DFT results

amorphous SiO₂ surface carrying 4.1 × 10¹⁴ OH/cm², band of the Si-O stretch of OH bonded to Si (mixed with the bend of OH bonded to Si; motion of the slab's own bonds; the higher in wavenumber of 2 such; one mode per cell) at the reacting site after the step O-H* + SiH3(NiPr2) → O-SiH3* + HNiPr2, computational cell 1.5 nm² in area; rev-vdW-DF2 (remark: not checked against measurements; one small patch, and a learned potential made the glass; the product may have lower forms); infrared intensity (per cell, field normal to the surface): 1.0 km/mol